DFT results

| compound | space group | case | functional | work function [eV] |
|---|---|---|---|---|
| tetragonal HfPt2Au(110) surface | P4/mmm | slab thickness = 12.2 Å | HSE06 hybrid DFT | 4.8 |
| HfZr2Zn3 | P4/mmm | (101) surface, 12.4 Å film | r2SCAN+rVV10 | 4.0 |
| NiCuZnAl | F-43m | (110) surface, 4.1 Å film | DFT-LDA | 4.5 |
| hexagonal CeAgPb(10-10) surface | P63mc | slab thickness = 8.4 Å | DFT-LDA | 4.5 |